When Co₈₇B₁₃ glass is calculated with r²SCAN (remark: a learned potential made the glass), the density is 8.59 g/cm³.